Simulation summary

We ran DFT (LDA) on a free-standing 2D crystal of α-GeSe (1L) (remark: doubtful: it includes the strain energy of another functional's geometry) and found that its formation enthalpy is -0.12 eV/atom.